Simulation summary

LaPbAlTiO6 in P4/nmm, no. 129 was studied in MACE-MPA-0 (machine-learned potential), where its bulk modulus equals 184 GPa.

Within GGA-PBEsol, NbMnIrNi in Pmm2, no. 25 (+1% uniaxial strain along [100]) is found to have a magnetic moment of 0.0 μB per atom.